Calculated properties

Ge3S5 [C2/c] by r2SCAN+rVV10 => magnetic moment per atom 0.0 μ_B/atom
Ba3BiO6 [P21/c] by DFT (r2SCAN) (remark: the magnetic order is undecided) => magnetic moment per atom 0.1 μ_B/atom
CaPtOF2 [Pmn21] by DFT (r2SCAN) => magnetic moment per atom 0.0 μ_B/atom
Rb2K3Ag4TbCu4F32 [P4] by hybrid DFT (HSE06) (remark: 4f moments left out) => magnetic moment per atom 0.0 μ_B/atom
Fe2GeO5 [Cc] by DFT (r2SCAN) => magnetic moment per atom 0.0 μ_B/atom
Ag4CdFe2SnO8 [P1] by DFT (r2SCAN) => magnetic moment per atom 0.0 μ_B/atom
LiScO2 (lithium scandium oxide) [I41/amd] by DFT (r2SCAN) => magnetic moment per atom 0.0 μ_B/atom
SrMn3O4 [C2/m] by r2SCAN+U => magnetic moment per atom 0.0 μ_B/atom